Computed values

* O vacancy near the interface between amorphous SiO<sub>2</sub> and monolayer MoS<sub>2</sub>, SiO<sub>2</sub> on top, 2-coordinated site (all Si) in amorphous SiO<sub>2</sub>, 3.2 Å away from interface 2: TASK (remark: one site in one model; shallow levels aren't counted) q (stable for all E<sub>F</sub> in the 1L-MoS<sub>2</sub> gap) 0.00 e